Relaxed structures from a DFT study of Co substituting for Ir at the coincidence interface of IrAl(110) with O-terminated α-quartz SiO2(0001)

They can include metastable forms and reference structures, such as a clean host or a free molecule. Learned potentials proposed many of the starting structures, and made any amorphous part.

A slab (Al63CoIr62O72Si30, net moment 2.4 μB), relaxed in r2SCAN with the first 38 atoms held:
228
Lattice="0 8.4671 0 -14.9678 0 0 0 0 37.18" pbc="T T F"
Si -12.215 1.579 15.008
Si -9.733 5.807 15.061
Si -14.733 5.739 15.227
Si -7.29 1.727 15.259
Si -2.18 1.705 15.303
Si -4.706 5.992 15.285
O -13.592 0.952 15.493
O -0.994 4.904 15.822
O -10.976 5.304 15.922
O -5.91 1.82 16.134
O -8.476 5.984 16.102
O -3.346 6.146 16.165
O -8.473 1.477 16.342
O -11.264 1.665 16.34
O -3.3 1.253 16.43
O -0.937 1.65 16.403
O -5.817 5.534 16.43
O -13.713 5.913 16.502
Al -14.182 0.908 17.114
Al -2.096 5.154 17.146
Al -4.886 0.878 17.309
Al -7.585 5.045 17.321
Al -10.785 0.637 17.728
Al -10.874 5.057 17.655
Al -1.925 0.715 17.847
Al -7.863 0.76 17.882
Al -13.788 4.834 17.921
Ir -12.205 2.905 18.034
Al -4.857 4.988 17.969
Ir -9.213 7.127 18.039
Ir -6.293 2.949 18.109
Ir -0.476 2.998 18.096
Ir -9.199 3.079 18.081
Ir -3.297 3.081 18.127
Ir -3.395 7.19 18.108
Ir -12.468 7.272 18.088
Ir -6.241 7.305 18.103
Ir -0.278 7.27 18.103
O -8.784 2.973 6.511
O -11.352 7.251 6.538
O -6.069 7.252 6.505
O -13.94 2.915 6.642
O -3.561 3.072 6.627
O -1.344 7.322 6.618
O -4.602 2.249 7.547
O -7.074 6.503 7.525
O -12.173 6.411 7.646
O -2.258 6.451 7.623
O -9.66 2.238 7.651
O -14.809 2.133 7.753
Si -8.688 3.485 8.041
Si -11.264 7.684 8.094
Si -6.128 7.717 8.052
Si -13.86 3.381 8.189
Si -3.712 3.447 8.192
Si -1.346 7.67 8.197
O -6.767 0.636 8.501
O -9.306 4.87 8.515
O -11.972 0.528 8.651
O -14.519 4.74 8.695
O -4.416 4.788 8.686
O -2.049 0.507 8.782
O -7.415 3.15 8.977
O -9.953 7.381 8.989
O -12.583 3.053 9.117
O -4.96 7.347 9.103
O -0.108 7.289 9.156
O -2.58 3.051 9.273
Si -6.921 1.759 9.641
Si -9.426 6.001 9.654
Si -12.031 1.679 9.775
Si -14.522 5.912 9.801
Si -4.468 5.964 9.782
Si -2.072 1.651 9.911
O -10.563 1.951 10.391
O -5.516 2.027 10.404
O -13.037 6.183 10.367
O -3.012 6.206 10.442
O -7.994 6.26 10.366
O -0.61 1.881 10.55
O -8.013 1.249 10.713
O -10.498 5.495 10.754
O -13.053 1.204 10.943
O -0.546 5.468 11.012
O -5.508 5.553 10.953
O -3.106 1.201 11.081
Si -9.444 1.414 11.43
Si -11.935 5.699 11.453
Si -7.003 5.728 11.533
Si -4.59 1.521 11.632
Si -2.013 5.74 11.628
Si -14.474 1.467 11.661
O -9.86 8.44 12.018
O -12.39 4.294 12.091
O -7.498 4.298 12.092
O -5.232 0.208 12.311
O -2.577 4.407 12.345
O -14.94 0.131 12.438
O -9.312 2.478 12.637
O -11.837 6.824 12.604
O -14.355 2.676 12.724
O -1.956 6.908 12.74
O -4.504 2.668 12.77
O -6.984 6.784 12.763
Si -10.816 7.914 13.216
Si -8.434 3.673 13.254
Si -13.298 3.753 13.311
Si -6.14 7.972 13.446
Si -3.545 3.76 13.459
Si -0.986 7.943 13.507
O -11.605 0.706 13.805
O -9.402 4.803 13.84
O -14.094 4.983 13.963
O -7.147 0.54 14.162
O -1.943 0.604 14.17
O -4.498 4.859 14.162
O -12.371 3.077 14.431
O -9.95 7.266 14.399
O -7.51 3.116 14.463
O -2.626 3.064 14.601
O -5.147 7.372 14.59
O -0.204 7.199 14.694
Al -13.788 2.797 19.975
Al -10.786 2.824 20.023
Ir -12.309 4.934 20.049
Al -10.814 7.048 19.961
Al -1.823 7.051 20.03
Ir -12.288 0.705 20.075
Ir -9.325 0.697 20.051
Ir -6.333 0.72 20.111
Ir -3.339 0.711 20.081
Ir -0.35 0.746 20.088
Al -7.811 2.836 20.066
Al -4.824 2.812 20.083
Al -1.851 2.846 20.113
Ir -9.328 4.95 20.081
Ir -6.336 4.949 20.095
Ir -0.328 4.941 20.074
Ir -3.325 4.969 20.132
Al -7.813 7.042 20.06
Al -13.823 7.073 20.099
Al -4.831 7.074 20.113
Al -13.794 0.721 22.129
Al -10.828 0.711 22.131
Al -7.829 0.71 22.147
Al -1.842 0.719 22.133
Al -13.816 4.945 22.121
Al -10.802 4.948 22.13
Al -4.829 0.715 22.162
Ir -12.309 2.834 22.166
Ir -9.319 2.812 22.185
Ir -6.331 2.828 22.209
Ir -3.34 2.832 22.202
Ir -0.326 2.825 22.189
Al -7.837 4.95 22.156
Al -4.837 4.951 22.158
Al -1.821 4.953 22.161
Ir -12.302 7.046 22.172
Ir -9.331 7.067 22.187
Ir -6.335 7.056 22.207
Ir -3.326 7.06 22.211
Ir -0.345 7.073 22.182
Ir -12.307 0.705 24.263
Ir -9.326 0.707 24.289
Ir -6.333 0.701 24.28
Ir -3.335 0.705 24.267
Ir -0.332 0.703 24.257
Al -13.807 2.826 24.29
Al -10.823 2.824 24.281
Al -7.818 2.827 24.303
Al -4.821 2.825 24.316
Al -1.828 2.822 24.284
Ir -12.311 4.939 24.256
Ir -9.32 4.937 24.284
Ir -6.327 4.942 24.297
Ir -3.33 4.931 24.283
Ir -0.335 4.947 24.266
Al -13.808 7.061 24.267
Al -10.825 7.062 24.302
Al -7.837 7.058 24.302
Al -4.822 7.055 24.305
Al -1.83 7.06 24.319
Ir -0.343 2.831 26.348
Al -13.821 0.728 26.391
Al -10.826 0.708 26.443
Al -7.816 0.712 26.416
Al -4.855 0.719 26.405
Al -1.797 0.696 26.384
Ir -12.296 2.814 26.358
Ir -9.319 2.827 26.38
Ir -6.328 2.834 26.375
Ir -3.293 2.785 26.381
Al -13.802 4.933 26.388
Al -7.823 4.946 26.45
Al -4.793 4.921 26.44
Al -10.831 4.953 26.382
Al -1.863 4.95 26.411
Ir -12.343 7.077 26.37
Ir -9.331 7.062 26.395
Ir -6.335 7.053 26.378
Ir -3.344 7.073 26.362
Ir -0.298 7.058 26.374
Ir -3.333 0.624 28.404
Ir -12.329 4.869 28.417
Ir -0.326 4.938 28.392
Ir -9.333 0.714 28.505
Ir -6.284 0.733 28.491
Ir -12.33 0.815 28.493
Ir -0.363 0.763 28.454
Ir -9.339 4.972 28.492
Ir -6.321 4.963 28.499
Ir -3.345 5.145 28.487
Al -13.882 2.829 28.602
Al -7.783 2.773 28.553
Al -10.803 2.894 28.574
Co -4.724 2.912 28.579
Al -10.966 7.009 28.568
Al -7.799 7.144 28.57
Al -1.712 7.071 28.618
Al -4.887 7.086 28.657
Ir -1.921 2.927 28.775
Ir -13.814 7.127 28.819
Al -7.841 4.939 30.349
Al -10.842 0.726 30.372
Al -1.916 1.172 30.398
Al -4.794 1.262 30.378
Al -13.796 5.334 30.354
Al -3.44 3.606 30.543
